HSE06 run on CuTaTi [P4/nmm, tetragonal] finished: computed energy gap = 0.00 eV
HSE06+D3 run on AlGaSSe, nanosheet, bilayer, parallel stacking, Se over S finished: computed energy gap = 2.31 eV